TiMnCo4Zn2 (space group P4/mmm) was studied in PBEsol, where its calculated band gap Eg equals 0.0 eV.
Within HSE06, pseudobrookite-type Ga2TiO5 is found to have a calculated band gap Eg of 4.7 eV.